{"compound": "Mo–CH2CHCHCH bond cleavage in adsorbed Mo(CH2CHCHCH), giving Mo* + CH2CHCHCH*, on Mo(110)", "method": "RPBE//rev-vdW-DF2", "remark": "this method puts whole depositions too far uphill", "reaction energy with each species adsorbed separately [eV]": -0.14}
{"compound": "gas-phase reaction LuF3 → LuF2 + F", "method": "PBE0-D3(BJ)", "interatomic distance from lutetium to the fluorine atom of the leaving ligand in the reactant [Å]": 1.965, "sum of Wiberg-Mayer bond orders to the leaving ligand": 0.75, "k_rel (relaxed force constant) of the bond undergoing dissociation [N/m]": 317, "net Bader charge on the leaving group in the reactant [e]": -0.77, "unrelaxed electronic dissociation energy [kJ mol⁻¹]": 610}
{"compound": "amorphous In-Zn-O with In:Zn = 5:1", "system": "O atom (bonded to 4 In; 2.99 Å from the defect) at interstitial H (charge -1; as a hydroxyl; nearest metals Zn at 2.5 Å, In at 2.6 Å, In at 2.8 Å, In at 2.9 Å and In at 2.9 Å)", "method": "HSE06 on r2SCAN geometries", "remark": "such values missed their lab check; a learned potential made the glass; it may ionize in a larger cell; metals trap two of the electrons, and in HSE06 such forms are almost never as stable as charge +1; includes a lasting rearrangement of the glass", "NQCC C_Q for ¹⁷O [MHz]": 3.12}
{"compound": "elementary step CH2C(CH)N* + * → CHC(CH)N* + H* on CoSi2(111) with Si termination", "method": "RPBE//rev-vdW-DF2", "remark": "not checked against measurements", "reaction energy with each species adsorbed separately [eV]": 0.63}
{"compound": "bare TiN(100)", "system": "reaction HfCl4 → HfCl3* + Cl* (dissociative adsorption), 1.16 nm² cell", "method": "rev-vdW-DF2//r2SCAN+rVV10", "remark": "not checked against measurements; its electronic state is in doubt", "overall reaction energy, from the separated reactants to the product [eV]": -1.76}
{"compound": "dissociation of adsorbed CH2OH into adsorbed CHOH and an adsorbed H atom on Si-terminated IrSi(011) (axes b < a < c)", "method": "optB88-vdW//rev-vdW-DF2", "remark": "the same calculation in rev-vdW-DF2 missed its lab check", "forward barrier E_a,fwd, referenced to the adsorbed reactant [eV]": 0.60}
{"compound": "the reaction Al(CH3)2Cl2* → Al(CH3)Cl2* + CH3* on Al-terminated γ-TiAl(110)", "method": "harmonic transition-state theory on r2SCAN+rVV10//rev-vdW-DF2", "remark": "the same calculation in rev-vdW-DF2 missed its lab check on barriers; no saddle was found on the path; the slab's lower magnetic state isn't used", "lg(k_fwd/s⁻¹) at 200 °C": 7.9, "lg(k_fwd/s⁻¹) at 300 °C": 8.5, "lg(k_fwd/s⁻¹) at 400 °C": 9.0, "log10 of the backward rate constant in site⁻¹ s⁻¹ at 300 °C and unit coverages": 6.0}
{"compound": "the reaction CH3C(N)NCHO* → CH3C(N)NCO* + H* on Cu(111)", "method": "rev-vdW-DF2", "remark": "this method missed its lab check", "forward barrier E_a,fwd, referenced to the adsorbed reactant [eV]": 1.11}